Simulation summary

- aqueous deprotonation step [Hf(OH)5(H2O)]⁻ → [Hf(OH)6]²⁻ + H⁺: r²SCAN-D4/SMD//B3LYP-D4 with 12 explicit outer waters (remark: the same calculation in ωB97M-V/SMD missed its lab check; the method's mean absolute error on like measurements is 2.6 log units; a structure keeps a stray imaginary mode) pK_a at 25 °C 8.3
- protolytic equilibrium [HfF(OH)3(H2O)2] ⇌ [HfF(OH)4(H2O)]⁻ + H⁺ in aqueous medium: ωB97M-V/SMD//B3LYP-D4 with no outer waters and a literature proton hydration energy (remark: this method missed its lab check; the method's mean absolute error on like measurements is 4.1 log units) pK_a at 25 °C 6.9, ΔG°_rxn(25 °C) 39.1 kJ mol⁻¹
- protolytic equilibrium [TiOCl2(H2O)3] ⇌ [TiOCl2(OH)(H2O)2]⁻ + H⁺ in aqueous medium: ωB97M-V/SMD//B3LYP-D4 with 12 explicit outer waters plus a DLPNO-CCSD(T) correction found without them (remark: the same calculation in ωB97M-V/SMD missed its lab check; the method's mean absolute error on like measurements is 1.9 log units) pK_a at 25 °C 7.3
- [Sb(H2PO4)(OH)2(H2O)2] = [Sb(HPO4)(OH)2(H2O)]⁻ + H2O + H⁺ in water, ligand, in any protonation state: phosphate: DLPNO-CCSD(T)/CBS//B3LYP-D4 plus ωB97M-V/SMD solvation with no outer waters and a literature proton hydration energy (remark: the same calculation in ωB97M-V/SMD missed its lab check; the method's mean absolute error on like measurements is 4.4 log units) pK_a at 25 °C 2.8